First-principles data

According to r2SCAN, interfacial In in the Ru(0001)/β-Si3N4(0001) coincidence-lattice supercell (substitution at the most open Ru site, coverage one solute per 1.58 nm², 25 and 3 surface cells matched, relative rotation 30°, Si3N4 strained 2.6% and 2.6%) (remark: not checked against measurements; an idealized interface, with no sites tried inside the Si3N4) has a segregation energy relative to a substitutional site in bulk Ru (negative = favorable segregation) of -1.43 eV.
At the rev-vdW-DF2 level, the reaction Ni(CH2CHCH2)(Cp)* → Ni(Cp)* + CH2CHCH2* on Ni-terminated δ-Ni2Si(100) (axes b < a < c) precovered with 1.9 CH2CHCH2 per nm² (surface cell area 1.05 nm²) (remark: this method missed its lab check on clean surfaces' barriers; the layer rearranges into a higher form than its reference, and a lower one may exist; an adsorbate's ring lies on the surface, and has nearly left its metal; no saddle was found on the path) shows a peak energy of the proposed reaction pathway with respect to the adsorbed reactant of 0.61 eV.
According to ωB97M-V/SMD//B3LYP-D4, the intermediate of acidic H3O⁺ hydrolysis breaking the Si–O bond of the SiO2 model cluster Si(OSiH3)(OH)2-OH in water (3 further explicit waters, etchant at 1 mol/L, associative path; at this point: adduct) has a Wiberg bond index (WBI) for the Si-O bond to the departing group of 0.46, a q_IAO(central Si) of 1.90 e and a leaving O atom charge (IAO) of -0.71 e.
At the B3LYP-D4/C-PCM level, Si(OH)F2-CH3 Si-C bond oxidation by H2O2/F⁻(aq), cluster model of low-k organosilicate glass (3 additional explicit water molecules, 1 M preassociated etchant, stepwise oxidation) (remark: this method missed its lab check) shows a free-energy increase ΔG at 25 °C between the two states identified by ωB97M-V as setting the barrier of 110.2 kJ mol⁻¹.
At the r²SCAN+rVV10 level, the reaction Ge-Se + NH3 → Ge-NH2 + H-Se of one molecule with one Ge-Se bond in amorphous GeSe (at one 2.5 Å bond picked for a low transition state, with the attacked Ge bonded to 2 Se, and the leaving Se to 2 Ge at an angle of 93° to the bond) (remark: barely checked against measurements; a learned potential made the glass; probably about 0.2 eV too low, to judge by coupled cluster on molecules; the attacked bond doesn't fully break) shows a ΔE‡ (relative to the separated gas molecule and glass) of 1.25 eV and a transition-state energy above the molecule's lowest state beside the bond of 1.81 eV.
At the optB88-vdW//rev-vdW-DF2 level, RhCl2 on Al/Rh-terminated RhAl(110) with 6.9 preadsorbed Al(CH3) per nm² (1.01 nm² of surface per periodic cell) (remark: the same calculation in rev-vdW-DF2 missed its lab check on clean surfaces; an adsorbed state may be short-lived; only a state on top of the layer, and a chemisorbed one may have been missed) shows a formation energy referenced to solid Rh and gas-phase HCl and H2 of 1.93 eV.
At the harmonic transition-state theory on optB88-vdW//rev-vdW-DF2 level, the reaction CH3OH* → CH3* + OH* on Mo(110) precovered with 2.3 (Cp) per nm² (surface cell area 1.75 nm²) (remark: the same calculation in rev-vdW-DF2 missed its lab check on clean surfaces' barriers) shows a log10 of the forward rate coefficient in s⁻¹ at 200 °C of 5.2, a log10 of the forward rate coefficient in s⁻¹ at 300 °C of 6.8, a log10 of the forward rate coefficient in s⁻¹ at 400 °C of 7.9 and a base-10 logarithm of the per-site reverse rate constant in s⁻¹ at 300 °C and unit coverages of -10.5.
At the transition-state theory on PBEsol level, Pt/Ru(0001) (single adatom, B step, triangular microfacet) (remark: the same calculation in r2SCAN+rVV10 missed its lab check on barriers) shows an on-terrace surface-diffusion hopping rate per path at 25 °C of 4.4e+06 s⁻¹, an on-terrace surface-diffusion hopping rate per path at 100 °C of 6e+07 s⁻¹, an on-terrace surface-diffusion hopping rate per path at 250 °C of 1.2e+09 s⁻¹ and an on-terrace surface-diffusion hopping rate per path at 400 °C of 6.2e+09 s⁻¹.
At the r²SCAN-D4//ωB97X-D3(BJ) level, the abstraction reaction SiCl(CH3)3 + SiCl3 → Si(CH3)3 + SiCl4 in the gas phase (remark: the same calculation in ωB97M-V missed its lab check on activation energies) shows a 298 K activation enthalpy for the doublet channel measured from the separated-reactant asymptote of 82.5 kJ mol⁻¹.
At the r2SCAN level, a Zn atom (bonded to 5 O; to 4 O without the defect; 3.69 Å from the defect) at an O vacancy (charge 0; the missing O was bonded to 1 In and 3 Zn; nearest metals Zn at 1.5 Å, Zn at 1.5 Å, In at 2.1 Å, Zn at 2.5 Å and Zn at 3.0 Å) in amorphous indium zinc oxide with an atomic In:Zn ratio of 1:3 (remark: not checked against measurements; a learned potential made the glass; it may ionize in a larger cell; with the core hole its sign may differ) shows an initial-state zinc 1s core-electron binding energy minus its mean value in the film without defects of -0.09 eV and an initial-state Zn 1s core-level binding energy shift relative to the same atom in the defect-free structure of -0.08 eV.
According to r²SCAN+rVV10, a ferroelectric o-phase (Pca21) ZrO2 (111) layer between two grounded Ru (0001) contacts (6 cation planes thick, hcp Ru strained to fit the film, abrupt single-domain model, polarization counted from cubic fluorite, with 1/2 O added and 1/2 H added for each outermost cation at its top interface, polarized toward the top interface, at the interface that the polarization points toward) (remark: not checked against measurements; the film reconstructed here) has a z(outermost O) − z(outermost cations) in the film (z pointing outward) of 1.72 Å.
According to ωB97M-V/SMD//B3LYP-D4 with 12 explicit outer waters, [Ce(C7H4O3)(H2O)6]⁺(aq) (square antiprismatic, doublet, ligand bound by 1 carboxyl O and 1 phenolic O; ligand, in any protonation state: salicylate) has a Σq_IAO(outer H2O) of 0.36 e.